Simulation summary

FePtP (space group P4/nmm, #129) was studied in SevenNet-l3i5 (machine-learned potential), where its lowest optical phonon frequency at Γ (imaginary shown as negative) equals 58.06 cm-1.

CdPbGeO4 (space group Pmc21, #26) was studied in GGA-PBEsol (remark: without LO-TO splitting), where its highest optical phonon frequency at Γ equals 500 cm-1.

When unstrained Ga2O3 (β, C2/m) is measured, the smallest direct gap is 4.9 eV (ARPES). Within DFT-LDA, Ga2O3 (space group Pnnm, #58) (lattice fixed to that of Al2O3) is found to have a calculated direct gap Eg,dir of 1.432 eV.

Within r²SCAN, TiTaAgAl5 (space group P4/mmm, #123) is found to have a density of states N(E) averaged over approximately EF ± 0.2 eV of 0.659 states/eV per atom.